DFT results

r²SCAN run on IrRhIn₂ (P4/mmm, tetragonal), neutral point defect Rh_{In}, 32-atom cell finished: average outward displacement of the defect's nearest neighbors = -0.027 Å, maximum atomic displacement in the host lattice = 0.107 Å
r²SCAN run on HfTiGe (I4/mmm, tetragonal), neutral point defect Ge_{Hf}, 30-atom cell finished: D(E) averaged from about 0.4 eV below to about 0.4 eV above EF = 0.758 states/eV per atom